Simulation summary

Within PET-OMat-S (machine-learned potential), Sr2Se3 (strontium selenide) (space group I4_1md, tetragonal) is found to have a shear modulus (VRH average) of 14.40 GPa, a Young's modulus (Voigt–Reuss–Hill average) of 37.93 GPa, a single-crystal elastic constant C11 of 64.05 GPa, a single-crystal elastic constant C12 of 5.98 GPa, a single-crystal elastic constant C13 of 26.03 GPa and a single-crystal elastic constant C33 of 74.11 GPa.